Q: What does DFT (PBEsol) give for the nickel scandium sulfide NiSc2S4 in Fd-3m (remark: not the ground state)?
A: The calculated E_g is 0.0 eV.

Task: estimate the DFT (PBEsol) result for Fe5Ir4 in I4/mmm (+2.4% shear strain between [110] and [001]) (remark: not the ground state).
Answer: electronic density of states near the Fermi level (within about 0.2 eV) 1.345 states/eV per atom, spin polarization near E_F 5.47 %, highest spin moment of any atom 1.956 μB, strain energy E_s 4.481 meV per atom and σ_shear 4.859 GPa